| Formula | Space group | Method | Result |
|---|---|---|---|
| Ga3 Li2 Ru1 | R-3m | r2SCAN meta-GGA | near-Fermi-level density of states (DOS, window half-width ≈ 0.4 eV) 0.303 states/eV per atom; max. Γ phonon freq. (computed cell) 356.3 1/cm |
| SrCa3Au4Sb4 | Fmm2 | DFT (PBEsol) | near-Fermi-level density of states (DOS, window half-width ≈ 0.4 eV) 0.319 states/eV per atom; max. Γ phonon freq. (computed cell) 189.3 1/cm |
| C3 Ge1 Mo1 Ti1 | P3m1 | OFR2 | near-Fermi-level density of states (DOS, window half-width ≈ 0.4 eV) 0.182 states/eV per atom |
| Rh1 Ta1 | P4/mmm | DFT (PBEsol) | near-Fermi-level density of states (DOS, window half-width ≈ 0.4 eV) 0.763 states/eV per atom; max. Γ phonon freq. (computed cell) 224.8 1/cm |
| Cu2Ag2In | Cm | SG4 | near-Fermi-level density of states (DOS, window half-width ≈ 0.4 eV) 0.278 states/eV per atom; formation energy referenced to the I4/m phases of Ag4In and Cu4In 52.67 meV/atom |
| In7NSb6 | R3m | MS-B86bl | near-Fermi-level density of states (DOS, window half-width ≈ 0.4 eV) 0.141 states/eV per atom |
| Al2 Cd1 Pd9 | P-3m1 | r2SCAN meta-GGA | near-Fermi-level density of states (DOS, window half-width ≈ 0.4 eV) 0.765 states/eV per atom |
| Mo3PtSe8 | R-3 | WC | near-Fermi-level density of states (DOS, window half-width ≈ 0.4 eV) 0.544 states/eV per atom; DOS spin polarization near E_F -22.12 %; maximum local spin moment 1.042 Bohr magnetons |
| Ni1 S1 | Fm-3m | r2SCAN meta-GGA | near-Fermi-level density of states (DOS, window half-width ≈ 0.4 eV) 0.658 states/eV per atom; max. Γ phonon freq. (computed cell) 303.2 1/cm |
| Mo1 Ru9 Ti2 | P-3m1 | mBEEF | near-Fermi-level density of states (DOS, window half-width ≈ 0.4 eV) 1.098 states/eV per atom |
| Al8 Lu1 Zr3 | P3m1 | r2SCAN meta-GGA | near-Fermi-level density of states (DOS, window half-width ≈ 0.4 eV) 0.387 states/eV per atom |
| As1 Be1 Cd1 Sb3 Sn2 | Cm | HSE06 hybrid DFT | near-Fermi-level density of states (DOS, window half-width ≈ 0.4 eV) 0.048 states/eV per atom; formation energy referenced to the I-42m phases of BeCdSn2As4 and BeCdSn2Sb4 10.93 meV/atom |